DFT results

tetragonal Fe3Co4Rh (P4/mmm)
functional: r2SCAN meta-GGA
remark: metallic, and in good metals electrons carry most of the heat
B/G ratio: 2.12
longitudinal sound velocity vL: 6.06 km/s
shear sound velocity: 3.26 km/s
mean sound velocity vm: 3.64 km/s
Debye temperature (ΘD): 477 K
amorphous limit of the lattice thermal conductivity: 1.4 W m⁻¹ K⁻¹

orthorhombic TiCuZnIn (Pmmm)
functional: r2SCAN meta-GGA
remark: metallic, and in good metals electrons carry most of the heat
B/G ratio: 2.17
longitudinal sound velocity vL: 4.81 km/s
shear sound velocity: 2.57 km/s
mean sound velocity vm: 2.87 km/s
Debye temperature (ΘD): 339 K
amorphous limit of the lattice thermal conductivity: 0.87 W m⁻¹ K⁻¹

tetragonal CaY2Ga9 (P4/mmm)
functional: r2SCAN meta-GGA
remark: metallic, and in good metals electrons carry most of the heat
B/G ratio: 1.59
longitudinal sound velocity vL: 4.40 km/s
shear sound velocity: 2.57 km/s
mean sound velocity vm: 2.85 km/s
Debye temperature (ΘD): 316 K
amorphous limit of the lattice thermal conductivity: 0.74 W m⁻¹ K⁻¹

orthorhombic DyRhGe (Pnma)
functional: r2SCAN meta-GGA
remark: metallic, and in good metals electrons carry most of the heat
B/G ratio: 2.19
longitudinal sound velocity vL: 4.55 km/s
shear sound velocity: 2.42 km/s
mean sound velocity vm: 2.71 km/s
Debye temperature (ΘD): 304 K
amorphous limit of the lattice thermal conductivity: 0.75 W m⁻¹ K⁻¹